r²SCAN+SOC run on Au1 Cu1 Hf1 Ti1 [P4mm], (110) surface, slab thickness = 6.9 Å finished: N(E) within ~0.2 eV of EF = 0.728 states/eV per atom